Calculations on Na on Zn's site in NaZnPO4 [P21/c] with r2SCAN with HSE06 band edges (remark: further charges may be stable) yield an unpaired electron number in the q = 0 state of 1 and an unpaired electron number in the q = -1 state of 0.00. With r2SCAN with HSE06 band edges, we obtain for an oxygen vacancy in orthorhombic CsNbB2O6 [No. 31] (Wyckoff site 2a, x = 0, y = 0.94, z = 0.39) (remark: further charges may be stable) an unpaired electron number in the q = +2 state of 0.00 and an unpaired electron number in the q = +1 state of 1. Calculations on a substitutional cadmium impurity at the copper site in tetragonal CuPN2 [No. 122] with r2SCAN with HSE06 band edges (remark: further charges may be stable) yield an unpaired electron number in the q = +1 state of 0.00 and an unpaired electron number in the q = 0 state of 1. With r2SCAN with HSE06 band edges, we obtain for a substitutional aluminum impurity at the silicon site in bridgmanite (MgSiO3) [No. 62] (remark: further charges may be stable) an unpaired electron number in the q = 0 state of 1 and an unpaired electron number in the q = -1 state of 0.00. With r2SCAN with HSE06 band edges, we obtain for P vacancy in β-CdP2 [P43212] (site 8b at 0.02 0.02 0.63) (remark: further charges may be stable) an unpaired electron number in the q = +1 state of 0.00, an unpaired electron number in the q = 0 state of 1 and an unpaired electron number in the q = -1 state of 0.00. With r2SCAN+rVV10 with HSE06 band edges, we obtain for a sulfur-on-indium antisite in orthorhombic SrIn2S4 [No. 70] (Wyckoff site 32h, x = 0.09, y = 0, z = 0.95) an unpaired electron number in the q = +3 state of 0.00, an unpaired electron number in the q = +2 state of 1, an unpaired electron number in the q = +1 state of 0.00, an unpaired electron number in the q = 0 state of 1 and an unpaired electron number in the q = -1 state of 0.00. Calculations on a substitutional antimony impurity at the germanium site in orthorhombic CaGe2O5 (at (0, 0, 0.25) on a 4e lattice site) with r2SCAN with HSE06 band edges (remark: further charges may be stable) yield an unpaired electron number in the q = +1 state of 0.00 and an unpaired electron number in the q = 0 state of 1. With r2SCAN with HSE06 band edges, we obtain for Cu on As's site in KCu4AsS4 [P21] an unpaired electron number in the q = -1 state of 1, an unpaired electron number in the q = -2 state of 0.00 and an unpaired electron number in the q = -4 state of 0.00. Calculations on Al on Mg's site in MgTe2O5 [Pbcn] with r2SCAN with HSE06 band edges yield an unpaired electron number in the q = +1 state of 0.00, an unpaired electron number in the q = 0 state of 1 and an unpaired electron number in the q = -1 state of 0.00. With r2SCAN with HSE06 band edges, we obtain for a substitutional aluminum impurity at the magnesium site in rhombohedral Mg3TeO6 [No. 146] (Wyckoff site 3a, x = 0, y = 0, z = 0) (remark: further charges may be stable) an unpaired electron number in the q = +1 state of 0.00 and an unpaired electron number in the q = 0 state of 1. Calculations on a substitutional manganese impurity at the zinc site in orthorhombic CsErZnSe3 [No. 63] with r2SCAN+rVV10 with HSE06 band edges yield an unpaired electron number in the q = +1 state of 4, an unpaired electron number in the q = 0 state of 5 and an unpaired electron number in the q = -1 state of 4. Calculations on Ti on La's site in hexagonal La2O3 [P-3m1] with r2SCAN with HSE06 band edges yield an unpaired electron number in the q = +1 state of 0.00, an unpaired electron number in the q = 0 state of 1 and an unpaired electron number in the q = -2 state of 1.